Computed values

epsilon1-Cu3Ge (Pmmn, No. 59), uniaxial strain ∥ [010]: +2.4%; PBEsol; V/N: 12.3 Å³/atom
lithium titanium lead oxide LiTiPb2O6 (R3, No. 146), uniaxial strain ∥ [1-100]: +3%; HSE06; theoretical band gap: 0.00 eV
strontium vanadium molybdenum oxide SrV2MoO8 (C2/m, No. 12), -0.75% isotropic strain within the (010) plane; HSE06; net magnetic moment μ: 0.17 μB per atom
Cs2NiBrCl5 (I4mm); sX-LDA; theoretical smallest direct gap: 1.587 eV